* tetragonal CrPt₆Au in P4/mmm, no. 123, (110)-layered antiferromagnetic order: DFT-r2SCAN average DOS within approximately ±0.4 eV of the Fermi level 1.029 states/eV per atom, largest local spin magnetic moment μ_spin 3.110 μ_B
* trigonal Al₄B₂P₅Sb in P3m1, no. 156: AM05 (remark: doubtful) average DOS within approximately ±0.4 eV of the Fermi level 0.124 states/eV per atom
* tetragonal Ir₆SnGe in P4₂/mcm, no. 132: DFT (LDA) average DOS within approximately ±0.4 eV of the Fermi level 0.715 states/eV per atom
* orthorhombic Zr₃Co₄Ge₂Si₂ in Immm, no. 71: DFT-HSE06 average DOS within approximately ±0.4 eV of the Fermi level 0.374 states/eV per atom
* monoclinic Lu₆P₂SbAs₃ in Cm, no. 8: DFT-PBEsol average DOS within approximately ±0.4 eV of the Fermi level 0.162 states/eV per atom
* Ta5Ga6 in Cmmm: BEEF-vdW average DOS within approximately ±0.4 eV of the Fermi level 0.445 states/eV per atom
* tetragonal IrWO₄ in I4₁md, no. 109: r2SCAN+rVV10 average DOS within approximately ±0.4 eV of the Fermi level 0.457 states/eV per atom
* hexagonal VCo₃ in P6₃/mmc, no. 194, ε_biax = -1% in the (10-10) plane: DFT-PBEsol average DOS within approximately ±0.4 eV of the Fermi level 0.990 states/eV per atom, strain energy 3.830 meV/atom, average in-plane stress (σ_xx + σ_yy)/2 (tensile > 0) -6.015 GPa
* In5AlP3Sb3 in Amm2, +2.4% uniaxial strain along [010], other dimensions held: DFT-PBEsol average DOS within approximately ±0.4 eV of the Fermi level 0.379 states/eV per atom, strain energy 5.337 meV/atom, σ (uniaxial, tension positive) 2.932 GPa
* monoclinic C₁₀H₄Bi₂S₂ in P2₁/c, no. 14: r2SCAN+D3(BJ) average DOS within approximately ±0.4 eV of the Fermi level 0.093 states/eV per atom
* MnFe2Zn in P4/mmm: DFT-PBEsol average DOS within approximately ±0.4 eV of the Fermi level 1.352 states/eV per atom, DOS spin polarization near E_F -17.49 %, largest local spin magnetic moment μ_spin 2.244 μ_B
* orthorhombic Hf₂TiMo₉ in Immm, no. 71: DFT-HSE06 average DOS within approximately ±0.4 eV of the Fermi level 0.503 states/eV per atom